DFT results

According to HSE06+BSE, CuNCO (P2$_{1}$/m) has a spectral reflectance at 589 nm of 16.77 % and a refractive index at 589 nm of 2.387.

According to GGA-PBEsol, ordered Ag$_{2}$Te$_{0.5}$Se$_{2.5}$ (I4/m) has a spectral reflectance at 589 nm of 63.38 %, a refractive index at 589 nm of 2.522, an absorption index k at 589 nm of 3.892, a refractive index at 193 nm of 1.091 and an absorption index k at 193 nm of 1.606.

According to GGA-PBEsol, Ga$_{2}$In$_{3}$MgO$_{8}$ (Imm2) has a spectral reflectance at 589 nm of 3.777 %, a refractive index at 589 nm of 1.377, an absorption index k at 589 nm of 0.273, a refractive index at 193 nm of 2.291 and an absorption index k at 193 nm of 0.735.

According to GGA-PBEsol, Nb$_{2}$HfB$_{4}$ (Immm) has a spectral reflectance at 589 nm of 50.42 %, a refractive index at 589 nm of 3.309, a refractive index at 193 nm of 1.919 and an absorption index k at 193 nm of 1.923.

At the GGA-PBEsol level, MgZrPdIn (F-43m) shows a spectral reflectance at 589 nm of 46.81 %, a refractive index at 589 nm of 2.774, an absorption index k at 589 nm of 2.572, a refractive index at 193 nm of 1.245 and an absorption index k at 193 nm of 2.308.

At the HSE level, Se$_{8}$TeO$_{3}$ (C2) shows a spectral reflectance at 589 nm of 38.48 %, a refractive index at 589 nm of 4.157, an absorption index k at 589 nm of 0.657, a refractive index at 193 nm of 1.324 and an absorption index k at 193 nm of 1.513.

According to r²SCAN, Ni$_{3}$Si$_{4}$ (C2/m) has a spectral reflectance at 589 nm of 47.86 %, a refractive index at 589 nm of 3.504, an absorption index k at 589 nm of 2.568, a refractive index at 193 nm of 1.629 and an absorption index k at 193 nm of 2.628.

According to r²SCAN, ordered Mg$_{1.75}$Cd$_{0.25}$Si (P-43m) has a spectral reflectance at 589 nm of 46.67 %, a refractive index at 589 nm of 5.287, an absorption index k at 589 nm of 0.362, a refractive index at 193 nm of 0.499 and an absorption index k at 193 nm of 2.203.